First-principles data

| Compound | Symmetry | Functional | net magnetic moment μ [μB per atom] |
|---|---|---|---|
| Cd2InAsS2 | Imm2 | HSE06 hybrid DFT | 0.0 |
| germanium phosphide (GeP) | R-3m | r2SCAN meta-GGA | 0.0 |
| cubic perovskite potassium tantalate | - | r2SCAN meta-GGA | 0.0 |
| type-I clathrate tin | - | HSE06 hybrid DFT | 0.0 |
| Ca6N3IBr2 | P-3m1 | r2SCAN meta-GGA | 0.0 |
| Ti₂₃N₄₀ | I4/mmm | r2SCAN meta-GGA | 0.0 |
| Ra₄ZrTi₂SnO₁₂ | R-3m | HSE06 hybrid DFT | 0.0 |
| RbK₂AgAl₄O₈ | P2₁2₁2₁ | r2SCAN+rVV10 | 0.0 |
| Tl₂Sr₂Pb₂Mg₃Ge₄Se₁₆ | I-42d | HSE06 hybrid DFT | 0.0 |
| BaCu₁₄O₈ | Pban | r2SCAN+U | 0.0 |
| BiRuO₄ | P2₁/c | r2SCAN+U | 0.0 |
| NaGaSi₃As₂ | R3m | r2SCAN meta-GGA | 0.0 |